Computed values

amorphous SiO₂ (densified) containing one interstitial Ga atom, charge +3, Fermi level at mid-gap, mean over cells' lowest sites
functional: HSE06 on r2SCAN geometries
remark: not checked against measurements; the glass is a bond-switching model
solution energy (against a free Ga atom): 2.23 eV

pristine Mo(110), ordered monolayer of the alcohol C4H10O (R-OH → RO* + ½ H2, R = butyl), 4.77 molecules per nm², 1 per cell
functional: r2SCAN+rVV10 on rev-vdW-DF2 geometries
remark: this kind of calculation missed its lab check; such changes were mostly too negative
change in work function on coating: -2.19 eV

HF attack on cluster-modeled low-k organosilicate (Si(CH₃)(OH)₂-OSiH₃) in water with Si-O bond rupture, 2 further explicit waters, etchant at 1 mol/L, associative path
functional: LC-ωPBE-D3(BJ)/SMD//B3LYP-D4
remark: this method missed its lab check
Gibbs energy barrier at 25 °C (largest rise from the reactants or any minimum reached first): 73.4 kJ/mol
log10 of the Eyring rate per bond in s⁻¹ (25 °C, 1 mol/L of etchant): -0.1

α-Al₂O₃, complex of an interstitial H atom and substitutional Ca on the Al site (Hᵢ–Ca_Al), charge -1, spin 1/2, about C1 symmetry, nucleus: Ca with 6 O at 2.07 to 2.29 Å, part of the defect, 2.71 Å from the atom with the most spin
functional: r2SCAN on HSE06 geometries
remark: this charge is never the stable one; the isotropic part lacks core polarization
isotropic ⁴³Ca hyperfine coupling a: 1.50 MHz
axial ⁴³Ca hyperfine coupling b (A∥ = a + 2b): -0.09 MHz

amorphous Hf0.5Zr0.5O2 on amorphous SiO2, interstitial H (charge +1; 4.6 Å into the amorphous Hf0.5Zr0.5O2 from the interface; nearest its centre are H at 0.0 Å, O at 1.0 Å and O at 2.2 Å) in a stack
functional: PBEsol on HSE06 geometries
remark: atoms' shifts narrowly missed their lab check; one small model of the interface
initial-state Hf 4f binding-energy shift caused by the defect (one atom 2.7 Å from the defect's centre, the higher in value of 2 sorts there): 0.40 eV
initial-state O 1s binding-energy shift caused by the defect (one atom 2.8 Å from the defect's centre): 0.18 eV
initial-state Hf 4f binding-energy shift caused by the defect (one atom 2.8 Å from the defect's centre): 0.25 eV
initial-state O 1s binding-energy shift caused by the defect (one atom 3.0 Å from the defect's centre): 0.13 eV
initial-state Zr 3d binding-energy shift caused by the defect (mean over 2 atoms 3.1 Å from the defect's centre): 0.17 eV
initial-state O 1s binding-energy shift caused by the defect (one atom 3.1 Å from the defect's centre): 0.15 eV

As1 Ta1 in I4₁md, freestanding 1.17-nm-thick (001)-oriented thin film, 8 atomic layers, unlike faces with the top one Ta-terminated, with 8.4 F atoms/nm² adsorbed in an ordered layer on the top face
functional: PBEsol + non-self-consistent spin-orbit coupling on rescaled r2SCAN geometries
density of states at the Fermi level (per atom of the conductor): 0.475 states/(eV atom)

baddeleyite-type HfO₂, complex of substitutional Sn on the Hf site and substitutional S on the O site (Sn_Hf–S_O), charge +2, on the O site with 3 Hf at 2.04 to 2.14 Å, atom: S with 1 O at 1.72 Å and 4 Hf at 2.48 to 3.30 Å, part of the defect
functional: r2SCAN
Bader charge of S (ground state): -0.12 e

clean (110)-oriented InSb surface, reaction In(CH3)3(g) → In(CH3)2* + CH3* (dissociative adsorption; In(CH3)2 goes to the Sb atom and CH3 to the In atom) at two bonded surface atoms (bare In and bare Sb), 1.80 nm² cell
functional: RPBE//r2SCAN+rVV10
remark: not checked against measurements
adsorption energy before reaction (negative if bound): 0.30 eV
reaction energy (from the separated reactants to the product): -0.11 eV

rhombohedral Bi₂Te₃, interstitial Ag atom (Agᵢ)
functional: r2SCAN+rVV10 with HSE06 band edges
remark: a lower state may be missing; this method missed its lab check
highest stable charge: 1 e
lowest stable charge: 0.00 e

alpha-cristobalite SiO₂ (101) surface, single silanol coverage 4.9 /nm², reaction O-H* + CrCp2 → O-Cr(C5H5)* + CpH (first ligand exchange), 1.63 nm² cell
functional: RPBE//r2SCAN+rVV10
remark: not checked against measurements
adsorption energy before reaction (negative if bound): 0.22 eV
reaction energy (from the separated reactants to the separated products): 0.92 eV
reaction energy (from the separated reactants to the separated products, at the best site found): 0.57 eV
reaction energy (from the separated reactants to the adsorbed products, before desorption): 0.71 eV
desorption energy of the gaseous product: 0.21 eV

O on N's site near the interface of Al2O3 on GaN(0001), 3.5 Å into the GaN from interface 2, the N face, (000-1), of GaN against Al2O3, at a site bonded to 4 Ga
functional: HSE06
remark: one site in one model; shallow levels aren't counted
stable charge across the gap of GaN: 1 e

p(2×2)-O/Ir(111) (0.25 ML, fcc hollow), Cl atom (bonded to Si, and to Ir of the surface) of intact adsorbed SiMe2Cl2, coverage 0.98 per nm²
functional: r2SCAN+rVV10
remark: at best metastable, as a reacted form is lower
bond length Cl-Si: 2.14 Å
bond length Cl-Ir (to the surface): 2.55 Å
height above the adsorbate-free surface's top heavy atom: 1.3 Å

tetragonal SrTiO₃, substitutional Ag on the Ti site (Ag_Ti), net spin 2 μB at charge -1 and 1 μB at charge -2
functional: DD-r2SCAN + one-dimensional multiphonon theory with HSE06 coupling
remark: depends on the cell's size; may include a distortion of the host itself; from an extrapolated curve; depends on where the coupling is taken; such values missed their lab check badly, and real capture can be far faster
direct multiphonon capture cross-section at 300 K (electron capture at charge -1): 1.4e-17 cm²

a 5-atom Mo cluster on bare monoclinic WO3(001), lowest form found, unreacted with the surface
functional: PBEsol
remark: the same calculation in r2SCAN+rVV10 missed its lab check; includes a change of depth between the clusters; rests on an intact structure that is metastable against reacting with the surface
energy to split into adsorbed clusters of 3 and 2 atoms: -0.13 eV

gaseous AlCl2(iPr-amd), name: dichloro(N,N'-diisopropylacetamidinato)aluminium
functional: binary-encounter-Bethe (BEB) theory on Hartree-Fock orbitals with an ωB97M-V threshold
remark: not checked against measurements
electron-impact ionization rate coefficient (Maxwellian electrons, kT = 2 eV): 5.8e-16 m³/s
electron-impact ionization rate coefficient (Maxwellian electrons, kT = 3 eV): 5e-15 m³/s
electron-impact ionization rate coefficient (Maxwellian electrons, kT = 5 eV): 3.6e-14 m³/s
electron-impact ionization rate coefficient (Maxwellian electrons, kT = 10 eV): 2e-13 m³/s

(111)B-oriented GaAs with a clean 2×2 surface, reaction SiH4(g) → SiH3* + H* (dissociative adsorption) at two atoms of one trimer (bare As and bare As), 1.66 nm² cell
functional: RPBE//r2SCAN+rVV10
remark: not checked against measurements
adsorption energy before reaction (negative if bound): 0.14 eV